DFT results

| crystal | space group | system | observed | method | result |
|---|---|---|---|---|---|
| BaNb₂O₄ | #35 | - | - | r2SCAN | shear modulus 66 GPa; Young's modulus 173 GPa |
| RbIrO₃ | #194 | - | - | r2SCAN | volume 15 Å³ per atom |
| MgGa₂SiP₄ | #82 | - | - | r2SCAN | formation energy -0.5 eV per atom |
| AlSi₆C₆NH | #164 | - | - | r2SCAN+rVV10 | volume 10 Å³ per atom |
| SnTe | #87 | - | SnTe (rock-salt, Fm-3m): bulk modulus = 42 GPa | r2SCAN+rVV10 | bulk modulus 27 GPa |
| ScTa₃O₉ | #26 | - | - | r2SCAN | shear modulus 82 GPa; Young's modulus 202 GPa |
| (115) Ca₂MgPd₁₃Si₂ surface | #123 | - | - | r2SCAN | work function 4.3 eV |
| (130) CuSiB₆ surface | #64 | - | - | r2SCAN | surface energy 2.2 J/m² |
| In₄Al₄SbAs₇ | #17 | H at an interstitial site | - | r2SCAN+rVV10, against HSE06's band edges | defect's donor level, below the conduction-band bottom 0.65 eV; defect's acceptor level, above the valence-band top 0.66 eV; defect's deepest level, from the nearer band edge 0.65 eV; formation energy of interstitial H⁺ at the valence-band top 1.19 eV |
| SrSeO₄ | #230 | - | - | PBEsol | bulk modulus 45 GPa |
| NaScHf₂S₆ | #12 | - | - | r2SCAN | shear modulus 22 GPa; Young's modulus 53 GPa |
| Zr3FeN | Cmcm | - | - | r2SCAN | formation energy -0.8 eV per atom |
| Ta₉Ir₈Si₈ | #216 | ISPIN = 1 | - | r2SCAN | volume 17 Å³ per atom |
| Li₃As₄O₁₂ | #2 | - | - | r2SCAN | bulk modulus 101 GPa |
| Ca2YCuS4 | Pnma | - | - | r2SCAN | formation energy -2.0 eV per atom |
| (101̄2) FeTa₂N₃ surface | #194 | - | - | r2SCAN | surface energy 2.3 J/m² |
| PdZn15P32 | P1 | neutral Zn vacancy | - | r2SCAN | change of the net moment by a vacancy 0.00 μB |
| TlBi₅B₁₀O₂₄ | #2 | - | - | HSE06+D3 | formation energy -2.0 eV per atom |
| Ra7Ba25O32 | R-3m | - | - | r2SCAN | binding energy of a hydrogen-like donor 3.0 meV; orbital radius of a hydrogen-like donor 36.0 Å; static permittivity that screens a point charge 67.7 |
| CuIn₂SbF₁₄ | #2 | - | - | HSE06+D3 | volume 15 Å³ per atom |
| Cu₂Te | #12 | - | Cu2Te (hexagonal, P6/mmm): formation enthalpy = -0.144 eV/atom (298 K) | LDA | formation energy 0.0 eV per atom |
| (010) CuMg₈Ni₁₅O₂₄ surface | #8 | - | - | r2SCAN | surface energy 1.1 J/m² |
| Mn6Sn2C | Fm-3m | - | - | r2SCAN | largest atomic moment 3.24 μB; magnetisation 0.00 T; size of the spin polarisation at Fermi level 0.00 %; lead of parallel spins over the best other order -95 meV per magnetic atom |
| LaNi₂In₂ | #12 | - | - | r2SCAN | net magnetic moment 0.0 μB per atom |
| ordered Sn₀.₁Si₀.₉ | #12 | - | - | r2SCAN | bulk modulus 89 GPa |
| (010) NbMo₂Ga₂B₄ surface | #71 | - | - | r2SCAN | work function 4.0 eV |
| Sr₃VO₅ | #90 | - | - | HSE06 | calculated band gap 2.6 eV |
| Bi₂ZnF₁₂ | #148 | - | - | r2SCAN+rVV10 | density 5.91 g/cm³; cohesive energy 3.30 eV/atom |
| Eu₆TeO₁₂ | #148 | - | - | r2SCAN | density 7.48 g/cm³; energy above competing phases -61 meV/atom; cohesive energy 5.44 eV/atom |
| CsRbNi₁₅In₁₃Sb₄ | #160 | - | - | r2SCAN+rVV10 | density 7.78 g/cm³; energy above competing phases 35 meV/atom; cohesive energy 3.80 eV/atom; states at Fermi level 0.40 per eV per atom |
| Tl₁₀Sr₁₂O₁₇ | #12 | - | - | HSE06 | calculated band gap 2.8 eV |
| Ba₃MgNb₃₂O₅₆ | #6 | - | - | r2SCAN | volume 12 Å³ per atom |